Formula & Space group & System & Method & Electron affinity [eV] \\
\hline
Ac1 Na1 Pb2 S4 & I4/mmm & (1 0 0) surface plane, 14.8 Å film & HSEsol & 3.1 \\